Simulation summary

wurtzite GaN (P63mc), Si on Ga's site, charge +1, no free-carrier scattering, 1e20 defects/cm³, 300 K, relaxation-time approximation by PBEsol (partly with r2SCAN force constants) + T-matrix and Boltzmann transport (remark: the same calculation in r2SCAN missed its lab check on dopants that give free carriers; the defect's scattering is probably a little low) → phonon frequency at 50% cumulative lattice thermal conductivity 2.4 THz, mean free path below which phonons carry 50% of the heat 720 nm
alpha-gallium(III) oxide, point defect H_O, defects of charge +1 at 1×10²⁰ cm⁻³, 300 K, single-mode relaxation time approximation, no scattering by free electrons or holes by HSE06 (partly with r2SCAN force constants) + T-matrix and Boltzmann transport (remark: the same calculation in r2SCAN missed its lab check on dopants that give free carriers; the defect's scattering is probably a little low) → phonon frequency at 50% cumulative lattice thermal conductivity 2.5 THz, mean free path below which phonons carry 50% of the heat 58 nm
indium gallium zinc oxide (R3m), point defect H_O, BTE-RTA, 300 K, ordered crystal model, O site in a 1 Ga/3 Zn coordination shell, defect charge q = +1, N_def = 1×10^20 cm^-3, phonon-electron scattering omitted by PBEsol (partly with r2SCAN force constants) + T-matrix and Boltzmann transport (remark: the same calculation in r2SCAN missed its lab check on dopants that give free carriers; the defect's scattering is probably a little low; the real, disordered material conducts heat much less well) → phonon frequency at 50% cumulative lattice thermal conductivity 1.3 THz, mean free path below which phonons carry 50% of the heat 240 nm
3C-silicon carbide, point defect H_C, RTA at 300 K, 1×10²⁰ cm⁻³ defects in the +1 charge state, H displaced on relaxation into an interstitial–vacancy-like pair, without phonon–carrier scattering by PBEsol (partly with r2SCAN force constants) + T-matrix and Boltzmann transport (remark: the same calculation in r2SCAN missed its lab check on dopants that give free carriers; the defect's scattering is probably a little low; may not be converged in the phonon mesh; from a small supercell, whose images affect the defect strongly) → phonon frequency at 50% cumulative lattice thermal conductivity 2.0 THz, mean free path below which phonons carry 50% of the heat 1500 nm
MgO (Fm-3m), Y on Mg's site, charge +1, no free-carrier scattering, 1e20 defects/cm³, 300 K, relaxation-time approximation by r2SCAN + T-matrix and Boltzmann transport (remark: this method missed its lab check on dopants that give free carriers; the defect's scattering is probably a little low) → phonon frequency at 50% cumulative lattice thermal conductivity 6.1 THz, mean free path below which phonons carry 50% of the heat 28 nm
rutile SnO2 (P42/mnm), Mg on Sn's site, charge -2, no free-carrier scattering, 1e20 defects/cm³, 300 K, relaxation-time approximation by r2SCAN + T-matrix and Boltzmann transport (remark: this method missed its lab check on dopants that give free carriers; the defect's scattering is probably a little low) → phonon frequency at 50% cumulative lattice thermal conductivity 2.7 THz, mean free path below which phonons carry 50% of the heat 85 nm
cubic indium(III) oxide, point defect Mo_In, indium site of C2 point symmetry, charge q = +3, scattering from mobile carriers omitted, [defect] = 1 × 10²⁶ m⁻³, temperature 300 K, relaxation-time approx. by PBEsol (partly with r2SCAN force constants) + T-matrix and Boltzmann transport (remark: the same calculation in r2SCAN missed its lab check on dopants that give free carriers; the defect's scattering is probably a little low) → phonon frequency at 50% cumulative lattice thermal conductivity 1.2 THz, mean free path below which phonons carry 50% of the heat 160 nm
ZB gallium(III) arsenide, point defect Pt_Ga, defects of charge -1 at 1×10²⁰ cm⁻³, 300 K, single-mode relaxation time approximation, no scattering by free electrons or holes by r2SCAN + T-matrix and Boltzmann transport (remark: this method missed its lab check on dopants that give free carriers; the defect's scattering is probably a little low; rough, as its electronic state depends on the k-points; sensitive to a small gap between the defect's levels) → phonon frequency at 50% cumulative lattice thermal conductivity 1.9 THz, mean free path below which phonons carry 50% of the heat 73 nm
zinc blende Ge0.5Si0.5 (F-43m), point defect Nb_Ge, ordered approximant, charge state q = +1, with Nb off-centering, 1 x 10^20 defects per cm³, RTA solution at T = 300 K, electron–phonon scattering not included by PBEsol (partly with r2SCAN force constants) + T-matrix and Boltzmann transport (remark: the same calculation in r2SCAN missed its lab check on dopants that give free carriers; from a small supercell, whose images affect the defect strongly; the real, disordered material conducts heat much less well) → phonon frequency at 50% cumulative lattice thermal conductivity 1.2 THz, mean free path below which phonons carry 50% of the heat 980 nm
zinc blende aluminum arsenide, point defect Si_As, defects of charge -1 at 1×10²⁰ cm⁻³, 300 K, single-mode relaxation time approximation, no scattering by free electrons or holes by r2SCAN + T-matrix and Boltzmann transport (remark: this method missed its lab check on dopants that give free carriers; the defect's scattering is probably a little low) → phonon frequency at 50% cumulative lattice thermal conductivity 2.1 THz, mean free path below which phonons carry 50% of the heat 300 nm
diamond (carbon), point defect Br_C, defects of charge +1 at 1×10²⁰ cm⁻³, 300 K, single-mode relaxation time approximation, no scattering by free electrons or holes by PBEsol (partly with r2SCAN force constants) + T-matrix and Boltzmann transport (remark: the same calculation in r2SCAN missed its lab check on dopants that give free carriers; from a small supercell, whose images affect the defect strongly; the force constants are rough) → phonon frequency at 50% cumulative lattice thermal conductivity 9.5 THz, mean free path below which phonons carry 50% of the heat 130 nm
zinc-blende InP (F-43m), Pb on In's site, charge +1, no free-carrier scattering, 1e20 defects/cm³, 300 K, relaxation-time approximation by PBEsol (partly with r2SCAN force constants) + T-matrix and Boltzmann transport (remark: the same calculation in r2SCAN missed its lab check on dopants that give free carriers; the defect's scattering is probably a little low) → phonon frequency at 50% cumulative lattice thermal conductivity 1.2 THz, mean free path below which phonons carry 50% of the heat 320 nm